Simulation summary

We ran r2SCAN+rVV10 and r2SCAN on MgIn₂Te₄ (I-4, #82) and found that its largest shear thickness coupling k2 is 1.1 %, its largest clamped film e31f is 0.15 C/m² and its largest harvesting figure is 0.25 GPa.